Simulation summary

| Formula | Space group | System | Theory | Remark | Result |
|---|---|---|---|---|---|
| reaction ZrH$_3$(SH)(g) + e⁻ → ZrH$_2$(SH)⁺(g) + H(g) + 2e⁻ | - | - | ωB97M-V//ωB97X-D3(BJ) | not checked against measurements | 0 K thermochemical threshold energy 10.23 eV |
| amorphous InGaZnO_x (In/Ga/Zn molar ratio 3/2/1) | - | O atom (neighbours Ga at 1.84 Å (which has 3 O), In at 2.05 Å (6 O), In at 2.28 Å (6 O); 3.01 Å from the defect) at an O vacancy (charge +1; the missing O was bonded to 2 In, 1 Ga and 1 Zn; nearest metals Ga at 2.0 Å, Zn at 2.5 Å, In at 2.7 Å, In at 3.1 Å and In at 3.6 Å) | r²SCAN | a learned potential made the glass; it may ionize in a larger cell; this form is never the stable one in HSE06 | N$_s$↑ − N$_s$↓ in the atom's PAW sphere 0.007 electrons; p-orbital spin population in the atom's PAW sphere 0.036 electrons |
| imidazole adsorbed on bare RuO2(110) | - | adsorbed as the whole molecule, 0.85 per square nanometre | vdW-DF2 | - | minimum N-Ru distance between adsorbate N and surface Ru 2.17 angstrom |
| monoclinic HfO$_2$ | - | P incorporated on the Hf sublattice (P$_{\mathrm{Hf}}$), charge -1, C1 symmetry, local vibrational mode: the only one | HSE06 at r2SCAN's lattice | its lab check passed, but had no case like this; may lie within the host's longitudinal optical band | vibrational frequency in the harmonic approximation 863 cm-1 |
| gas-phase dissociation Ru(allyl)⁻ → Ru + allyl⁻ | - | - | ωB97M-V//ωB97X-D3(BJ) | not checked against measurements; a ground state's spin is unsure; spin-contaminated; lacks the spin-orbit correction; an atom's spin-orbit lowering may be too small | dissociation energy at 0 K 2.60 eV |
| hydrogenated amorphous carbon (a-C:H, 36 at.% H, C$_{96}$H$_{54}$ cell) | - | reaction C=C + HF → C(F)-CH of one molecule with one C=C bond, at one 1.34 Å bond picked for a low transition state, with the attacked C bonded to 3 C, and the double bond's other C to 1 H and 2 C at angles of 116° and 128° to the bond | rev-vdW-DF2 on r2SCAN+rVV10 geometries | not checked against measurements; the glass is a bond-switching model | initial-state energy (molecule next to the bond) referenced to the free gas and the bare glass -0.32 eV |
| perovskite SrTiO3 | - | (001) film at 0% biaxial strain, space group Cc, pseudocubic axes a ≤ b, single domain at 0 K and fixed strain | GGA-PBEsol | the same calculation in r2SCAN+rVV10 missed its lab check; functionals disagree on how polar it is; seems to include a switch that may be irreversible; the cell is polar, so this may be a frozen ferroelectric's response; its symmetry isn't settled; omits the quantum motion that keeps real SrTiO3 non-polar | out-of-plane ε$_r$ between E = −1 and +1 MV/cm 258; field-induced polarization perpendicular to the film at 1 MV/cm, for the stiffer field polarity 10.64 μC/cm²; out-of-plane energy storage density at 1 MV/cm (stiffer polarity) 4.29 J/cm³ |
| Cu$_2$O(100) with 5.6 bridging OH per 100 Å² (model for the native oxide on copper) | - | MoCl5 adsorbed on a full inhibitor layer of (dimethylamino)trimethylsilane (bound by SiMe3(NMe2) + H* → SiC3H9* + C2H7N; 2.8 per nm²), less one molecule per cell,, surface cell area 1.43 nm², p = 10 Pa | transition-state theory on optB88-vdW//r2SCAN+rVV10 | not checked against measurements; with estimated vibrations | log10 of the equilibrium fractional coverage by the intact molecule at 400 °C, ignoring reactions 0.0 |
| orthorhombic Hf0.5Zr0.5O2 between W(001) electrodes with 6.0 more O per nm² | - | Zr atom (bonded to 7 O at 2.08 to 2.25 Å and 1 H at 2.38 Å; bonded to the added H; 2.7 Å into the orthorhombic Hf0.5Zr0.5O2 from the electrode's outer plane that the polarization points towards) at interstitial H (0.4 Å outside the electrode's outer plane that the polarization points towards) in a stack | LAK ΔSCF on r2SCAN geometries | atoms' shifts narrowly missed their lab check; one small model of the interface; the stack has a lower, rebuilt form; without the defect, a final state screened by an electron from the metal, up to 1 eV under the poorly screened one; a final state screened by an electron from the metal, up to 1 eV under the poorly screened one | ΔE$_B$(Zr 3d) relative to the same atom in the defect-free system 0.30 eV |
| polar dissociation of an isolated SiF(NCO) molecule to Si(NCO)⁺ and F⁻ by electron impact | - | - | ωB97M-V//ωB97X-D3(BJ) | not checked against measurements | 0 K thermochemical threshold energy 9.78 eV |
| a bilayer of WSSe (Se-W-S from the bottom) on WSe2 in AbA CaC stacking | - | sites lettered from the bottom, anions in capitals, strained to a common lattice | rev-vdW-DF2 | not checked against measurements | E$_{VBM}$ − E$_{vac}$ (top side) -5.864 eV; E$_{CBM}$ w.r.t. the vacuum above the top surface -4.510 eV |
| amorphous InGaZnO_x (In/Ga/Zn molar ratio 1/1/2) | - | O atom (bonded to 1 In, 1 Ga and 1 Zn; 3.62 Å from the defect) at interstitial H (charge -1; as a hydroxyl; nearest metals Ga at 2.4 Å, In at 2.6 Å, Zn at 2.9 Å, Ga at 3.1 Å and Ga at 3.3 Å) | LAK on r2SCAN geometries | such values missed their lab check; a learned potential made the glass; metals trap two of the electrons, and in HSE06 such forms are almost never as stable as charge +1; includes a lasting rearrangement of the glass | ¹⁷O quadrupole coupling constant (C_Q) 3.92 MHz |
| the gas-phase dissociative electron attachment e⁻ + Pt(MeCp)Me2 → Pt(MeCp)Me + CH3⁻ | - | - | B2GP-PLYP-D3(BJ)//ωB97X-D3(BJ) | not checked against measurements; a ground state's spin is unsure | 0 K thermochemical threshold energy 2.49 eV |
| an isolated pair of neutral Ge and Pd atoms | - | lowest electronic state found, relative to the separate atoms | scalar-relativistic Hartree-Fock | not checked against measurements | interaction energy at a separation of 1.3 Å 39.49 eV; interaction energy at a separation of 1.4 Å 24.20 eV; interaction energy at a separation of 1.5 Å 14.66 eV; interaction energy at a separation of 1.6 Å 8.668 eV; interaction energy at a separation of 1.8 Å 2.536 eV; interaction energy at a separation of 2 Å 0.214 eV |
| a-InGaZnO$_4$ | - | Ga atom (bonded to 4 O; 2.93 Å from the defect) at interstitial H (charge -1; as a hydroxyl; nearest metals Ga at 2.4 Å, Ga at 2.5 Å, Ga at 2.7 Å, In at 2.8 Å and Ga at 2.9 Å) | HSE06 on r2SCAN geometries | such values missed their lab check; a learned potential made the glass; it may ionize in a larger cell; metals trap two of the electrons, and in HSE06 such forms are almost never as stable as charge +1 | ⁷¹Ga quadrupole coupling C_Q (eQV_zz/h) 14.6 MHz |
| Na$_2$AuSn$_3$ | P6$_3$/mmc | r2SCAN-relaxed structure | HSE | - | Sharvin conductance per unit area through the (0001) plane 0.0986 ×10¹⁵ S/m²; Sharvin conductance per unit area through the (10$\bar{1}$0) plane 0.0980 ×10¹⁵ S/m²; Sharvin conductance per unit area through the (11$\bar{2}$0) plane 0.102 ×10¹⁵ S/m²; Sharvin conductance per unit area through the (10$\bar{1}$1) plane 0.0961 ×10¹⁵ S/m² |
| reaction CHF$_2$Cl(g) + e⁻ → CF$_2$Cl⁺(g) + H(g) + 2e⁻ | - | - | r2SCAN-D4//ωB97X-D3(BJ) | - | 0 K thermochemical threshold energy 12.62 eV |
| clean (110) surface of molybdenum | - | reaction MoCl5 → MoCl4* + Cl* at a full inhibitor layer of 3-hexyne (bound by hexyne → C6H9* + ½ H2; 3.3 per nm²), less one molecule per cell,, cell footprint 1.54 nm² | rev-vdW-DF2//r2SCAN+rVV10 | not checked against measurements; an unconfirmed saddle | E$_{TS}$ − E(separated reactants) -4.21 eV; activation barrier relative to the adsorbed state 0.28 eV |
| Mn + Ag system (two neutral atoms in free space) | - | lowest state found, referenced to the free atoms | scalar-relativistic ωB97M-V | not checked against measurements | interaction energy at a separation of 2 Å 1.224 eV; interaction energy at a separation of 2.2 Å -0.070 eV; interaction energy at a separation of 2.4 Å -0.597 eV |
| gas-phase dissociative ionization e⁻ + In(allyl)2 → In(allyl)⁺ + allyl + 2 e⁻ | - | - | r2SCAN-D4//ωB97X-D3(BJ) | not checked against measurements | 0 K thermochemical threshold energy 7.09 eV |
| Sc3NiC4 | Immm | r2SCAN structure, axes a < b < c | r²SCAN | - | Sharvin conductance per unit area through the (001) plane 0.136 ×10¹⁵ S/m²; Sharvin conductance per unit area through the (100) plane 0.337 ×10¹⁵ S/m²; Sharvin conductance per unit area through the (010) plane 0.285 ×10¹⁵ S/m²; Sharvin conductance per unit area through the (110) plane 0.315 ×10¹⁵ S/m²; Sharvin conductance per unit area through the (101) plane 0.328 ×10¹⁵ S/m²; Sharvin conductance per unit area through the (011) plane 0.273 ×10¹⁵ S/m² |
| wz-AlN:Ca,V with 16.7% Ca and 8.33% V as percentages of all cation sites | - | σ = 0, single SQS configuration, Al$_{36}$Ca$_8$V$_4$N$_{48}$ | LDA | the same calculation in r2SCAN+rVV10 missed its lab check | k$_t$^2 9.7 % |
| Ru_4 on ML 1T-HfS$_2$ | - | lowest total energy among the structures sampled, no cluster-surface reaction | GGA-PBEsol | the same calculation in r2SCAN+rVV10 missed its lab check; rests on an intact structure that is metastable against reacting with the surface; the flat form isn't level | −E$_{form}$ per atom of the adsorbed cluster, relative to isolated adatoms (positive = stable) 0.29 eV; adatom detachment energy (one atom, final state an isolated adatom) -0.01 eV; energy per metal atom referenced to the bulk phase of the metal 1.78 eV; per-atom atomisation energy of the adsorbed cluster into gas-phase atoms, leaving the clean slab 5.99 eV |
| decomposition of adsorbed W(C$_2$H$_5$)F$_5$ to adsorbed WF$_5$ and adsorbed C$_2$H$_5$ on the W(110) surface | - | - | harmonic transition-state theory on RPBE//rev-vdW-DF2 | only an estimate, as no saddle converged; a reactant or product has no intact minimum | log10 of the reverse rate coefficient in s⁻¹ per surface site at 300 °C, for unit coverages of the reacting species -2.9 |
| Ru(0001), with a quarter layer of O in hcp hollows (2×2) | - | surface Ru atom (bonded to O and 9 Ru, and to Hf of the adsorbate; 1.3 Å below the adsorbate-free surface's top heavy atom) beside intact adsorbed Hf(OMe)4, coverage 0.99 per nm² | PBEsol ΔSCF on r2SCAN+rVV10 geometries | its lab check passed, but had no case like this | ruthenium 3d5/2 electron binding energy below the Fermi level after calibration against a single experimental peak 279.81 eV; Ru 3d5/2 core-level shift with respect to the substrate line -0.18 eV |
| AlN | P63mc | recoiling N atom, wurtzite structure, bonded to 4 Al, 192-atom cell at 0 K, kicked about 3° off [10-10], 59° from pointing at a bonded neighbour, on a line that passes 0.5 Å from the Al atom 3.6 Å ahead | r2SCAN molecular dynamics | not checked against measurements; from the kinematics of one head-on collision with a free atom | lowest Xe ion impact energy that can deliver the threshold recoil for any residual damage 43.1 eV; minimum incident electron energy to transfer the threshold displacement energy (any surviving defect) 88.1 keV |
| amorphous Al$_2$O$_3$ with 7.2 OH/nm² | - | reaction [C2H3O2]* + AlMe3 → Me* + [C2H3O2]AlMe2* (AlMe3 = trimethylaluminium) at a full inhibitor layer of acetic acid (bound by AcOH + OH* → C2H3O2* + H2O; 5.4 per nm²), less one molecule per cell,, cell footprint 1.11 nm² | r2SCAN+rVV10 | one patch of a glass that a learned potential made; the reference layer relaxed to a lower form; the slab has a lower form | reacting Al-O distance at the transition state (shorter of two) 1.93 angstrom; max of the two reacting Al-O distances at the TS 2.04 angstrom; reacting C-Al distance at the transition state (shorter of two) 2.07 angstrom; max of the two reacting C-Al distances at the TS 2.56 angstrom |
| gaseous titanium tetraiodide (TiI4) | - | Ti atom (bonded to 4 I), free gas-phase molecule | PBEsol ΔSCF on r2SCAN+rVV10 geometries | its calibration, in a metal, may not carry over; less sure for a transition metal in a compound | Ti 2p3/2 BE (vs. E$_{vac}$, one-point calibration to experiment) 462.82 eV |
| SiO2 on GaN(1-100) | - | mean line of the regular O atoms inside the amorphous SiO2 in a stack | r2SCAN ΔSCF on HSE06 geometries | one small model of the interface | E$_{VBM}$(GaN) − E$_{CL}$(O 1s), calibrated to one measured line 530.36 eV |
| monoclinic ZrO$_2$ | P2$_1$/c | interstitial C atom (C$_{\mathrm{i}}$), q = +4 | r²SCAN | - | atoms-in-molecules (AIM) charge of one oxygen atom 4.6 Å from the defect's center -1.33 e |
| pristine (111) facet of Au | - | ordered monolayer of the thiol C6HF5S (R-SH → RS* + ½ H2, R = pentafluorophenyl), 3.92 × 10¹⁴ molecules/cm², 2 per cell | r2SCAN+rVV10 on rev-vdW-DF2 geometries | not checked against measurements; without the herringbone reconstruction | Φ$_{bare}$ 5.30 eV |
| cristobalite-like GeSe$_2$ | I$\bar{4}$2d | O incorporated on the Se sublattice (O$_{\mathrm{Se}}$) | DD-RSH-CAM | the carriers may be the host's own | (0/-2) thermodynamic transition level above the valence band edge 2.55 eV; (0/-2) thermodynamic transition level below the conduction band edge 0.33 eV |